{"formula": "(100)-oriented BaAg2SnS2Se2 surface", "sg": "C2", "case": "8.2 Å film", "xc": "mBEEF", "remark": "doubtful: it includes the strain energy of another functional's geometry", "surface energy [J/m2]": 0.19}
{"formula": "(010)-oriented Ga5Ge surface", "sg": "Cmmm", "case": "11.9 Å film", "xc": "HISS", "remark": "doubtful: it includes the strain energy of another functional's geometry", "surface energy [J/m2]": 0.57}